Computed values

Calculations on the F-S pair (F off-centre on a vacant Ru site and S on Ru's site) in Ru (P63/mmc) (96-site supercell) with PBEsol on rescaled r2SCAN geometries (remark: the same calculation in r2SCAN missed its lab check on indium's pairs in Cu and Ag; may include binding to the vacancy beside F; the two sharing one site, which wasn't tried, may be lower; the interaction reaches far, so further shells and periodic images may matter) yield a binding energy (most stable structure identified, positive for attraction and negative for repulsion) of 1.353 eV.

Calculations on the substitutional Ti-Cl pair (both on Mo sites) in Mo (Im-3m) (separated by 2.40 Å in a supercell with 108 lattice sites, nominal site-to-site distance 2.73 Å, 1 host atom adjacent to both) with r2SCAN (remark: this method missed its lab check on indium's pairs in Cu and Ag) yield an E_b (positive if bound) of 0.161 eV.

Calculations on the Ti_Al-C_i pair in RuAl (Pm-3m) (CsCl prototype, 108-site supercell, pair distance 4.52 Å, 1 common host neighbour, C coordinated by 2 Al and 4 Ru) with PBEsol on rescaled r2SCAN geometries (remark: not checked against measurements) yield an E_b (positive if bound) of -0.026 eV.